(0001)-oriented wurtzite Al0.67Sc0.33N between shorted (111)-oriented platinum electrodes (8 cation planes thick, ordered alloy with zigzag chains of the rarer cation, fcc Pt strained to fit the film, abrupt single-domain model, with Ti in place of the metal of the electrode's first plane at its top interface, polarized toward the top interface, at the interface that the polarization points toward) was studied in r2SCAN+rVV10 (remark: not checked against measurements; an electrode reconstructed), where its areal number density of film N to electrode Ti contacts equals 3.6 per nm², its length of the shortest contact between nitrogen in the film and titanium in the electrode equals 2.70 angstrom, its average N(film)–Ti(electrode) contact distance equals 2.70 angstrom, its areal number density of film Al to electrode Ti contacts equals 21.7 per nm², its length of the shortest contact between aluminum in the film and titanium in the electrode equals 2.77 angstrom and its average Al(film)–Ti(electrode) contact distance equals 2.81 angstrom.